formula, space group, theory, result
A15 HgTi₃, "Pm3̄n, No. 223", DFT (r2SCAN), nearest neighbours (Ti–Ti) 2.59 Å; nearest neighbours (Ti–Hg) 2.89 Å
SnZnLa₂O₆, "R3̄, No. 148", DFT (r2SCAN), nearest neighbours (Sn–O) 2.05 Å; nearest neighbours (Zn–O) 2.09 Å; nearest neighbours (La–O) 2.38 Å